According to r²SCAN, K3La(PO4)2 (P21/m) has a closest P–O contact distance of 1.52 angstrom, a closest La–O contact distance of 2.39 angstrom and a closest K–O contact distance of 2.68 angstrom. At the r²SCAN level, orthorhombic Pt2DySi (Pnma) shows a closest Pt–Si contact distance of 2.47 angstrom and a closest Dy–Si contact distance of 2.96 angstrom. At the r²SCAN level, hexagonal Ga3Ir2NiZr3 (P-62m) shows a closest Ni–Ga contact distance of 2.50 angstrom, a closest Ir–Ga contact distance of 2.72 angstrom and a closest Zr–Ir contact distance of 2.77 angstrom. At the r²SCAN level, orthorhombic CoErSi (Pnma) shows a closest Co–Si contact distance of 2.38 angstrom and a closest Er–Co contact distance of 2.80 angstrom.